hydroxylated m-HfO2(-111) with terminal and bridging OH coverages of 2.3 and 2.3 nm⁻², surface Hf atom (bonded to 6 O, and to O of the adsorbate; 1.5 Å below the adsorbate-free surface's top heavy atom) beside the adsorbed product of the step O-H* + O-MoO2Cl* → (O)2MoO2* + HCl (earlier: MoO2Cl2 binds at O-H and loses Cl as HCl), coverage 0.76 per nm² by r2SCAN ΔSCF on r2SCAN+rVV10 geometries (remark: its lab check passed, but had no case like this; the product may have lower forms; less sure for a transition metal in a compound) → Hf 4f7/2 relative binding energy (substrate line set to zero) 0.07 eV, Hf 4f7/2 CLS in the initial-state approximation, relative to the substrate peak -0.04 eV, final-state relaxation term in BE(Hf 4f7/2) − BE(substrate Hf 4f7/2) 0.11 eV
amorphous indium gallium oxide with an atomic In:Ga ratio of 3:1, In atom (bonded to 6 O at 2.04 to 2.64 Å), defect-free, quenched sample 6 by r2SCAN (remark: such values missed their lab check, which had only other elements; a learned potential made the glass) → QCC C_Q for In-115 227 MHz, quadrupolar asymmetry 0.42
V_O defect in the interface region of HfO2 on Ge(001), 0.4 Å into the amorphous HfO2 from interface 1, the upper (001) face of Ge against HfO2, at a site bonded to 2 Ge + 1 Hf, Fermi level at the VBM of Ge, against O2 molecules by r2SCAN (remark: one site in one model; not checked against measurements) → formation energy of the 0 charge state 3.38 eV, formation energy of the -2 charge state 4.38 eV
a-Al2O3 between two Mo(110) contacts (6.2 extra O/nm²), O atom (bonded to 3 Al at 1.75 to 1.94 Å; 2.4 Å from the defect's centre; 3.0 Å into the amorphous Al2O3 from the electrode's outer plane) at an O vacancy (1.2 Å outside the electrode's outer plane) in a stack by PBEsol ΔSCF on r2SCAN geometries (remark: atoms' shifts narrowly missed their lab check; one small model of the interface; the stack has a lower, rebuilt form; the shift's zero is unsure by a few tenths of an eV) → O 1s CLS vs. the mean BE 3–5.5 Å from the metal in defect-free a-Al2O3 -0.62 eV, frozen-orbital (initial-state) contribution to the O 1s BE shift relative to the mean line of defect-free amorphous Al2O3 at 3–5.5 Å from the metal -0.18 eV, screening part of the O 1s XPS chemical shift, measured from the mean line position 3–5.5 Å away from the metal in amorphous Al2O3 with the defect absent -0.44 eV